Mn2NiAl2B2 (Cmmm)
functional: PBEsol
heat of formation: -0.55 eV atom⁻¹

Sr2ScO3F (P4/nmm)
functional: optPBE-vdW
remark: doubtful: it includes the strain energy of another functional's geometry
heat of formation: -3.54 eV atom⁻¹

LaFe2Sn (No. 194)
functional: PBEsol+SOC
total magnetic moment per atom: 0.82 μ_B/atom

TaMo2Ni (No. 166)
functional: PET-OMat-S (machine-learned potential)
remark: without LO-TO splitting
ω_max(Γ): 226 cm⁻¹

AgAlO2 (Pna21), +1% uniaxial strain along [010]
functional: r2SCAN
lowest photon energy hν with α ≥ 10 μm⁻¹: 4.108 eV
power reflection coefficient at 589 nm: 11.42 %
optical constant n at 589 nm: 2.014
extinction coefficient at 589 nm: 0.104
optical constant n at 193 nm: 2.080
extinction coefficient at 193 nm: 0.538

CoNi7B4 (Amm2), +2% uniaxial strain along [001], other dimensions held
functional: r2SCAN
total magnetic moment per atom: 0.12 μ_B/atom

LaNiO2 (P4/mmm)
functional: HSE06
remark: doubtful
bulk modulus B: 153 GPa

Pd2AlSn (No. 14)
functional: r2SCAN
heat of formation: -0.64 eV atom⁻¹

ZrFeOs2B2 (No. 65), spin-parallel state
functional: LDA
electronic density of states near the Fermi level (within about 0.4 eV): 0.742 states/eV per atom
spin polarisation near the Fermi level: -17.78 %
highest spin magnetic moment among all atomic sites: 1.118 μB

Ag5Zn4 (No. 139)
functional: PET-OMat-S (machine-learned potential)
lowest zone-centre optic mode frequency (negative when imaginary): 30.55 cm⁻¹

Ta2IrO6 (No. 164), lattice fixed to that of Ru2IrO6
functional: r2SCAN
mean nearest-neighbour (NN) spacing: 2.019 Å
average distance from the Ta site to its 8 nearest neighbors: 2.046 Å

VOBr2 (No. 71), collinear AFM, moments changing sign from one (001) plane to the next
functional: LDA
total magnetic moment per atom: 0.00 μ_B/atom

MnNi5Pd2 (No. 139), lattice fixed to that of MnNi5Cu2
functional: PBEsol
mean nearest-neighbour (NN) spacing: 2.418 Å
average distance from the Pd site to its 12 nearest neighbors: 2.537 Å

HF (No. 225), at p = 1.5 GPa
functional: r2SCAN+rVV10
lattice constant a: 3.424 Å
ρ_calc: 3.309 g/cm³
mean nearest-neighbour (NN) spacing: 1.712 Å
average distance from the F site to its 6 nearest neighbors: 1.712 Å
expt.: HF (solid, Cmc21) at ambient pressure: density = 1.663 g/cm³ (solid state)

InSeCl7 (No. 1)
functional: r2SCAN0
calculated electronic band gap: 5.22 eV

Sc2Ti6N (No. 225), -3% uniaxial deformation along [001]
functional: r2SCAN
ρ_calc: 4.300 g/cm³
mean nearest-neighbour (NN) spacing: 2.329 Å
shortest Ti nearest-neighbour distance: 2.107 Å
first-shell Ti bond distance (max.): 2.176 Å
average strain perpendicular to the loading direction: 1.291 %